* RuIr3Si2 (Pmc21), Fe substituting for Ir (next to 6 Ir, 2 Ru and 5 Si), 1 in 12: PET-OMat-S (machine-learned potential) substitution energy 0.39 eV